Computed values

* dried amorphous SiO2, with strained, exposed Si and 1.4 free OH per nm², C atom (bonded to 3 H and Hf) of intact adsorbed Hf(MeCp)2Me(OMe), coverage 0.69 per nm²: PBEsol ΔSCF on r2SCAN+rVV10 geometries (remark: not checked against measurements; one small patch, and a learned potential made the glass; the surface is metastable, as it has a lower form) core-level C 1s binding-energy shift (relative to C bonded to 3 H and Hf in gaseous Hf(MeCp)2Me(OMe)) -0.03 eV